LAK ΔSCF on r2SCAN geometries predicts that an O atom (bonded to 3 Hf at 2.01 to 2.36 Å; 2.8 Å from the defect's centre; 4.3 Å into the amorphous HfO2 from the electrode's outer plane) at C on O's site (2.1 Å into the amorphous HfO2 from the electrode's outer plane) in a stack of amorphous layers of HfO₂ and SiO₂ between TiN(001) contacts with 1.7 × 10¹⁴ cm⁻² of additional oxygen (remark: atoms' shifts narrowly missed their lab check; one small model of the interface; includes a wider rearrangement of the stack) has an O 1s core-level shift (CLS) referenced to the same atom in the defect-free cell of -0.38 eV. r2SCAN ΔSCF on HSE06 geometries predicts that an O atom (bonded to 4 Al at 1.88 to 2.19 Å; 3.4 Å into the amorphous Al2O3 from the interface) in a stack of overlayer of Al₂O₃ on (001)-oriented GaAs terminated by gallium atoms (remark: atoms' shifts narrowly missed their lab check; one small model of the interface) has an O 1s CLS vs. mean BE inside a-Al₂O₃ of -0.01 eV. LAK ΔSCF on r2SCAN geometries gives an O atom (neighbours Ga at 1.92 Å (which has 5 O), Zn at 1.92 Å (3 O), Zn at 1.97 Å (4 O); 3.32 Å from the defect) at an O vacancy (charge 0; the missing O was bonded to 1 In, 1 Ga and 2 Zn; nearest metals Ga at 1.8 Å, In at 2.3 Å, Zn at 2.5 Å, Zn at 2.5 Å and Zn at 3.2 Å) in amorphous InGaZnO₄ (remark: not checked against measurements; a learned potential made the glass) an O 1s chemical shift in binding energy, referenced to the average of all O sites in the defect-free film of 0.11 eV. PBEsol ΔSCF on HSE06 geometries predicts that an O atom (bonded to 3 Al at 1.79 to 1.85 Å; 4.1 Å into the amorphous Al2O3 from the interface) in a stack of overlayer of Al₂O₃ on (001)-oriented In₀.₅Ga₀.₅As terminated by arsenic atoms (remark: atoms' shifts narrowly missed their lab check; one small model of the interface; the alloy is an ordered stand-in) has an O 1s CLS vs. mean BE inside a-Al₂O₃ of 0.18 eV, a ΔEB(O 1s, initial state) relative to the amorphous Al₂O₃ interior mean of 0.14 eV and a final-state (relaxation) component of the O 1s chemical shift referenced to the mean peak position inside the amorphous Al₂O₃ of 0.04 eV. r2SCAN ΔSCF gives an O atom (neighbours Zn at 1.96 Å (which has 4 O), In at 2.15 Å (5 O), In at 2.16 Å (6 O), In at 2.25 Å (6 O)) in amorphous In-Ga-Zn oxide (In:Ga:Zn = 2:1:2) (defect-free, quenched sample 4) (remark: not checked against measurements; a learned potential made the glass) an O 1s chemical shift in binding energy, referenced to the average of all O sites in the defect-free film of -0.04 eV. PBEsol ΔSCF on HSE06 geometries predicts that an O atom (bonded to 3 Hf at 2.04 to 2.12 Å; 2.7 Å from the defect's centre; 5.1 Å into the amorphous HfO2 from the interface) at an O vacancy (charge +2; 4.2 Å into the amorphous HfO2 from the interface) in a stack of HfO₂/Si(001) stack (remark: atoms' shifts narrowly missed their lab check; one small model of the interface; includes a wider rearrangement of the stack; atoms move off their sites; the defect has rebonded away from its first site; not converged with the cell's size) has an O 1s core-level shift (CLS) referenced to the same atom in the defect-free cell of 0.37 eV, an initial-state term of ΔEB(O 1s) relative to the same atom in the defect-free model of 0.41 eV and a contribution of final-state screening to the oxygen 1s XPS shift compared with the same atom without the defect of -0.04 eV. LAK ΔSCF on r2SCAN geometries gives the O atom (of those within 4 Å) whose 1s level changes most at an O vacancy holding one H (charge +1) in amorphous gallium-zinc oxide (1:2 Ga:Zn) (remark: not checked against measurements; a learned potential made the glass; without the cell's charged background, about 0.2 eV higher per unit of positive charge; some sites include a lasting rearrangement of the glass) a mean O 1s binding energy of 5 sites minus that of all O atoms in the defect-free film of 0.21 eV, an O 1s core-level binding energy shift relative to the O average in the defect-free film (minimum over 5 sites) of -0.14 eV and an O 1s BE shift vs. the defect-free film's O mean (highest of 5 sites) of 0.54 eV. PBEsol ΔSCF on r2SCAN+rVV10 geometries predicts that an O atom (in Cl3MoO; bonded to Mo, and to W of the surface) of the adsorbed product of the step MoOCl4 → MoOCl3* + Cl* on bare W(110) (coverage 0.88 per nm²) (remark: not checked against measurements; not fully relaxed in its magnetic state; the product may have lower forms) has an O 1s CLS vs. Mo-bonded O in gas-phase MoOCl₄ (WF of the adsorbate-free surface added) of -4.01 eV. PBEsol ΔSCF on r2SCAN+rVV10 geometries predicts that an O atom (in C6H17HfN2O; bonded to H and Hf, and to Hf of the surface) of the adsorbed product of the step O-Hf(NEtMe)3* + H2O → O-Hf(NEtMe)2(OH)* + HNEtMe (earlier: Hf(NEtMe)4 binds at O-H and loses NEtMe as HNEtMe) on HfO₂(1̄11) (monoclinic, hydroxylated, 2.3 terminal OH nm⁻² + 2.3 bridging OH nm⁻²) (adsorbed at an areal density of 0.76/nm²) (remark: not checked against measurements; the product may have lower forms) has an O 1s CLS relative to O coordinated to 2 H in an isolated H₂O molecule of -2.61 eV. HSE06 ΔSCF on r2SCAN geometries gives F incorporated on the O sublattice in alpha-quartz silicon(IV) oxide (space group P3₂21) (charge -1, atom: O with 2 Si at 1.59 to 1.74 Å, 2.4 Å from the defect) (remark: such values missed their lab check) a ΔEB(O 1s) relative to the perfect crystal of -2.25 eV. RPBE ΔSCF on r2SCAN+rVV10 geometries gives an O atom (bonded to C and Al, and to Al of the surface) of intact adsorbed AlMe2(OiPr) on clean NiAl(110) slab (adsorbed at an areal density of 1.08/nm²) (remark: not checked against measurements) a core-level O 1s binding-energy shift (relative to O bonded to C and Al in gaseous AlMe2(OiPr), after adding the adsorbate-free surface's work function) of -0.57 eV. PBEsol ΔSCF on HSE06 geometries predicts that an O atom (bonded to 2 Si at 1.69 Å and 1 Zr at 2.37 Å; 0.5 Å into the amorphous SiO2 from the interface) in a stack of monoclinic ZrO₂(001) slab supported on non-crystalline SiO₂ (remark: atoms' shifts narrowly missed their lab check; one small model of the interface; includes this model's interface dipole) has an EB(O 1s) − mean EB(O 1s, monoclinic ZrO₂ interior) of 2.08 eV, an initial-state part of the O 1s shift (relative to the mean line inside the monoclinic ZrO2) of 0.97 eV and a final-state (screening) part of the O 1s shift (relative to the mean line inside the monoclinic ZrO2) of 1.11 eV. r2SCAN ΔSCF on HSE06 geometries gives an O atom (bonded to 3 Hf at 2.06 to 2.22 Å; 3.3 Å from the defect's centre; 2.6 Å into the amorphous HfO2 from the interface) at an O vacancy (charge +2; 0.3 Å into the amorphous Al2O3 from the interface) in a stack of amorphous HfO₂/amorphous Al₂O₃ heterostructure (remark: atoms' shifts narrowly missed their lab check; one small model of the interface; includes a wider rearrangement of the stack; atoms move off their sites; the defect has rebonded away from its first site; not converged with the cell's size) an O 1s core-level shift (CLS) referenced to the same atom in the defect-free cell of 1.27 eV. HSE06 ΔSCF on r2SCAN geometries predicts that a random atom in amorphous indium gallium zinc oxide with an atomic ratio of In:Ga:Zn = 1:2:1 (defectless) (remark: not checked against measurements; a learned potential made the glass) has an average O 1s chemical shift for oxygen bonded to 1 In, 2 Ga and 1 Zn (3 sites, relative to the mean oxygen binding energy in the defect-free film) of 0.57 eV, an average O 1s chemical shift for oxygen bonded to 1 In, 1 Ga and 1 Zn (3 sites, relative to the mean oxygen binding energy in the defect-free film) of -0.20 eV, a mean Zn 2p binding energy of 8 sites minus that of all Zn atoms in the defect-free film of -0.06 eV, a Zn 2p core-level binding energy shift relative to the Zn average in the defect-free film (minimum over 8 sites) of -0.43 eV, a Zn 2p BE shift vs. the defect-free film's Zn mean (highest of 8 sites) of 0.21 eV and a 1σ width of the Zn 2p core-level shift (CLS) distribution for 8 sites of 0.22 eV. LAK ΔSCF on r2SCAN geometries predicts that an O atom (neighbours Zn at 2.03 Å (which has 3 O), Zn at 2.03 Å (5 O), Zn at 2.05 Å (4 O), Zn at 2.10 Å (4 O), Zn at 2.23 Å (5 O); 2.54 Å from the defect) at interstitial H (charge -1; as H on metal; nearest metals Zn at 1.6 Å, Zn at 1.7 Å, Zn at 2.4 Å, Zn at 2.6 Å and Zn at 3.1 Å) in amorphous In-Zn oxide (In:Zn = 1:5) (remark: not checked against measurements; a learned potential made the glass; usually not the lowest form at this charge; without the cell's charged background, about 0.2 eV higher per unit of positive charge) has an O 1s chemical shift in binding energy, referenced to the average of all O sites in the defect-free film of -0.51 eV. PBEsol ΔSCF on r2SCAN+rVV10 geometries predicts that an O atom (bonded to H and O, and to Mg of the surface; donating an H bond to O; one of 2 alike) of intact adsorbed H2O2 on clean MgO(100) slab (adsorbed at an areal density of 0.71/nm²) (remark: not checked against measurements; less sure, as electrons probably drifted into a level that the hole pulls down) has an O 1s binding energy shift relative to the O atom bonded to H and O in gas-phase H₂O₂ of -3.26 eV.